DFT results

Formula; Symmetry; Theory; Remark; Result
Sc2AgIn; P4/mmm, tetragonal; r2SCAN; -; "plasma frequency 4.04 eV; rms Fermi velocity 4.26 ×10⁵ m/s; resistivity times mean free path 13.5 ×10⁻¹⁶ Ω m²; lowest plasma frequency 3.96 eV; highest plasma frequency 4.20 eV; resistivity times mean free path along best axis 12.7 ×10⁻¹⁶ Ω m²"
C15H19ClO3; P-1; HSE06; -; "calculated least direct gap 4.47 eV; calculated band gap with spin-orbit coupling 4.47 eV"
YFeCo; Imma, orthorhombic; r2SCAN; -; volume 16.1 Å³ per atom
Hf3NbFe4; P4/mmm, tetragonal; r2SCAN; -; states at the Fermi level 0.49 per eV per atom
Ba2BiFeSe5; Pnma, orthorhombic; r2SCAN+rVV10; -; "elastic constant (C44) 30.1 GPa; elastic constant (C55) 16.3 GPa; elastic constant (C66) 17.2 GPa"
CrPd6Pt; P4/mmm, tetragonal; r2SCAN; metallic, and in good metals electrons carry most of the heat; "bulk over shear modulus 3.23; longitudinal sound speed 4.62 km/s; transverse sound speed 2.16 km/s; mean sound speed 2.44 km/s; Debye temperature 295 K; minimum lattice thermal conductivity 0.82 W/(m K)"
MgMnV4O12; P1, triclinic; r2SCAN+U shifted to the HSE06 gap; -; "refractive index at long wavelengths 2.42; electronic permittivity 5.84; refractive index at 589 nm 2.65; birefringence at long wavelengths 0.129; birefringence at 589 nm 0.198; onset of direct absorption at 1 per μm 2.38 eV"
Cu2GaSe2S; Cc, monoclinic; r2SCAN; -; "electrons per atom (filled shells, Cu 3d) 9.6; band centre from the Fermi level (filled shells, Cu 3d) -2.25 eV; electrons per atom (filled shells, Ga 4s) 1.0; band centre from the Fermi level (filled shells, Ga 4s) -7.89 eV; electrons per atom (filled shells, Ga 4p) 1.7; electrons per atom (filled shells, Se 4p) 4.7"
V4Mo2Ge3C3; C2/c, monoclinic; r2SCAN; -; calculated band gap 0.00 eV
Sr2PdBi3; Pmm2, orthorhombic; r2SCAN+rVV10; -; volume 32.5 Å³ per atom
Li2Tl2NpTe4; C2/m, monoclinic; r2SCAN+rVV10; -; "electrons per atom (filled shells, Tl 6s) 1.9; band centre from the valence band top (filled shells, Tl 6s) -4.43 eV; electrons per atom (filled shells, Tl 6p) 1.0; electrons per atom (filled shells, Np 6d) 2.4; electrons per atom (filled shells, Np 5f) 4.0; band centre from the valence band top (filled shells, Np 5f) -0.83 eV"
Ag2PdP2O7; C2/c, monoclinic; r2SCAN; -; "mean Bader charge (Ag) 0.73 e; mean Bader charge (Pd) 1.01 e; mean Bader charge (P) 3.86 e; mean Bader charge (O) -1.46 e"
TlAgCu2Br4; I222; r2SCAN shifted to the HSE06 gap + spin-orbit coupling; -; "refractive index at long wavelengths 2.12; electronic permittivity 4.50; refractive index at 589 nm 2.21; birefringence at long wavelengths 0.060; birefringence at 589 nm 0.053; Abbe number 16"
Rb2Tl2Se3; C2/m; r2SCAN+rVV10; -; "hole mass (at 28° from the normal to the ab plane) 0.64 m_e; hole mass (along b) 1.0 m_e; hole mass (at 8° from [10−1]) 11 m_e"
marcasite-type osmium diantimonide; -; r2SCAN; -; "electron mass (along a) 0.51 m_e; electron mass (along c) 0.55 m_e; electron mass (along b) 1.6 m_e"
Ti2NbIr; Ama2, orthorhombic; r2SCAN; -; states at the Fermi level 0.77 per eV per atom
ScSnSe3; Cmc21, orthorhombic; r2SCAN+rVV10; -; "unscreened plasma energy of free electrons 2.49 eV; least unscreened plasma energy over polarisations 0.45 eV; lowest plasmon 1.02 eV; interband onset 1.57 eV; width of clear window above plasmon 0.55 eV; sunlight absorbed by an opaque piece 68 %"
Cu2TeS; P-4m2, tetragonal; r2SCAN; -; "plasma frequency 4.75 eV; rms Fermi velocity 5.69 ×10⁵ m/s; resistivity times mean free path 13.3 ×10⁻¹⁶ Ω m²; lowest plasma frequency 3.52 eV; highest plasma frequency 5.26 eV; resistivity times mean free path along best axis 10.8 ×10⁻¹⁶ Ω m²"
Ca3YZr2As6; C2/m; r2SCAN; -; "absorption of a small sphere in water (400 to 700 nm) 18 μm²/μm³; absorption of a small sphere in water (700 to 1350 nm) 6.0 μm²/μm³"
Y6Cu2Ag; Immm, orthorhombic; r2SCAN; -; "nearest neighbours (Cu–Cu) 2.37 Å; nearest neighbours (Y–Cu) 2.79 Å; nearest neighbours (Y–Ag) 3.05 Å"
Cs2RbYBr6; P21/c, monoclinic; r2SCAN+rVV10; -; electron effective mass 3.50 electron masses
MgPd6Sb2; P-62m, hexagonal; r2SCAN; -; "reflectance (450 nm) 49 %; reflectance (550 nm) 56 %; reflectance (633 nm) 64 %; reflectance (650 nm) 65 %"
Cs2KAuO2; P42/mnm, tetragonal; r2SCAN+rVV10; -; formation energy -1.15 eV per atom
Au2InGeTe4; I-4, tetragonal; r2SCAN+rVV10; -; "mean Bader basin volume (Au) 29.6 Å³; mean Bader basin volume (In) 25.4 Å³; mean Bader basin volume (Ge) 24.1 Å³; mean Bader basin volume (Te) 37.3 Å³"
Ca2Pt3Sn; R-3m; r2SCAN; -; states at Fermi level with spin-orbit coupling 0.49 per eV per atom
CsLaTe2; P63/mmc; r2SCAN+rVV10; -; "hole mass (in the ab plane) 0.75 m_e; hole mass (along c) 16 m_e"
CaScSe2; P4/nmm; r2SCAN; -; "interband ε2 (0.5 eV) 3.2; interband ε2 (0.75 eV) 2.5; interband ε2 (1 eV) 20; interband ε2 (1.25 eV) 5.9; interband ε2 (1.5 eV) 2.8; interband ε2 (2 eV) 1.0"
Na2Cd3Si3O10; C2/c, monoclinic; r2SCAN; -; "electron mass (at 23° from [101]) 0.41 m_e; electron mass (along b) 0.42 m_e; electron mass (along [10−1]) 0.45 m_e"
NbFe4P2; P42/mnm, tetragonal; r2SCAN; -; mean interband ε2 from 800 to 2500 nm 42
Nb12IrIn3; Pmmm; r2SCAN; -; states at Fermi level with spin-orbit coupling 0.95 per eV per atom
La2NiCoO6; P21/c, monoclinic; r2SCAN+U; -; "site moments (Ni) 1.54 μB; site moments (Co) 1.44 μB"
ScF3; R-3c; r2SCAN; -; "electron density of states mass 8.2 m_e; effective density of conduction states at 300 K 5.9e+20 per cm³; distance to the next conduction band 0.00 eV; hole mass 5.1 m_e; hole density of states mass 17 m_e; effective density of valence states at 300 K 1.7e+21 per cm³"